Simulation summary

CdBa2H6 (I4/mmm, #139) was studied in SCAN+rVV10, where its theoretical band gap equals 1.64 eV. AlZnLiBa (R3m, #160) (on the lattice of BaCuZnAl) was studied in HSE06, where its theoretical band gap equals 0.00 eV. FeZr2Hf4As2 (Amm2, #38) (-1% uniaxial strain along [010]) was studied in HSE12, where its theoretical band gap equals 0.00 eV. PbGe9 (I-4m2) was studied in optPBE-vdW, where its theoretical band gap equals 0.00 eV. Within PBEsol, AlCuAg2Se4 (I-4, #82) (+3.6% uniaxial strain along [001], other dimensions held) is found to have a theoretical band gap of 0.00 eV. Within MS2, BaC2 (C2/m, #12) is found to have a theoretical band gap of 2.65 eV. Cd3N2 (P-3m1, #164) was studied in HSE12s, where its theoretical band gap equals 0.00 eV. CoMn2Ge (P4/mmm, #123) (-1.5% biaxial strain in the (001) plane) was studied in HSE12 (remark: doubtful: it relaxed to a cell whose proportions differ from the given one's by over 8%), where its theoretical band gap equals 0.00 eV. Bi3Sn2Au6Sb (Amm2, #38) (+1.6% uniaxial strain along [001]) was studied in HSE12, where its theoretical band gap equals 0.00 eV. Within HSE06, SnCu2Te3 (Imm2, #44) (+1% biaxial strain in the (010) plane) (remark: doubtful) is found to have a theoretical band gap of 0.26 eV. Within PBEsol, InBN2 (P-3m1, #164) is found to have a theoretical band gap of 0.00 eV. ZnAg2GeS2Se2 (Fmm2, #42) was studied in PBEsol, where its theoretical band gap equals 0.00 eV. Within optB88-vdW, PdPtSi2 (P21/m, #11) (-3% biaxial strain in the (100) plane) is found to have a theoretical band gap of 0.00 eV. Within r²SCAN, URuGa5 (P4/mmm) (+2.4% uniaxial strain along [001]) is found to have a theoretical band gap of 0.00 eV. Within HISS, Pt6CrV (P-6m2, #187) is found to have a theoretical band gap of 0.00 eV. NiZrSi3 (Cmmm, #65) (at 3 GPa) was studied in MS0, where its theoretical band gap equals 0.00 eV. LiO2Br (P42/ncm, #138) (+2.4% biaxial strain in the (001) plane, other dimensions held) was studied in SCAN, where its theoretical band gap equals 2.05 eV. When CuSrO2 (phase not stated) at ambient pressure is measured, the optical gap is 1.8 eV. tetragonal CuSrO2 (at 8 GPa) was studied in HSE12s+SOC, where its theoretical band gap equals 0.00 eV. RbCaH3 (Pm-3m) was studied in HSE03, where its theoretical band gap equals 4.22 eV. Si6CSn4Ge (P1, #1) (-1.5% biaxial strain in the (010) plane, other dimensions held) was studied in HSE06, where its theoretical band gap equals 0.34 eV. As measured, S (Fddd) at ambient pressure has a band gap of 2.6 eV (300 K). S (P-1) (at 1 GPa) was studied in HSE12s, where its theoretical band gap equals 3.20 eV. SnSr2H8 (C2/m, #12) (+1% biaxial strain in the (001) plane) was studied in TASK, where its theoretical band gap equals 3.46 eV. In experiments on SnHgCu2Se4 (tetragonal, I-42m), the band gap is 0.17 eV. kesterite SnHgCu2Se4 was studied in HSE12s, where its theoretical band gap equals 0.42 eV. SnInO3 (P-31m, #162) (-2.4% biaxial strain in the (0001) plane, other dimensions held) was studied in WC, where its theoretical band gap equals 1.20 eV. In2Ga2La2O (I4/mmm, #139) was studied in HSEsol, where its theoretical band gap equals 0.00 eV. Within r2SCANh, AgBaTeF (P4/nmm, #129) (on the lattice of EuAgTeF) is found to have a theoretical band gap of 2.56 eV. Within PBEsol, Pd8Mn (I4/mmm, #139) (no spin) is found to have a theoretical band gap of 0.00 eV. Al3CuAg4 (P2/m, #10) was studied in HSE06, where its theoretical band gap equals 0.00 eV. Within WC, Pb2HfZrO6 (Fm-3m) (on the lattice of Pb2HfTiO6) is found to have a theoretical band gap of 2.37 eV. Pb3CdSSe3 (Imm2) (-1% uniaxial strain along [100]) was studied in r2SCAN+rVV10, where its theoretical band gap equals 0.99 eV. Within SCAN, Ga2AgS3I (Cm, #8) is found to have a theoretical band gap of 1.43 eV. Al2In3B3P8 (P222, #16) was studied in LDA, where its theoretical band gap equals 0.48 eV.